Simulation summary

ordered Sn0.5Si0.5O2 (C2221) | r2SCAN | electron effective mass: 0.54 electron masses
GaAl3P3As (R3m), under uniaxial strain of +2.4% in the [0001] direction | B3LYP | calculated band gap: 2.55 eV